DFT results

compound, symmetry, functional, m_e* along c [m0], effective electron mass in the a direction [m0], effective electron mass in the b direction [m0]
SbP3O9, C2221, DFT (r2SCAN), 0.67, 2.1, 3.0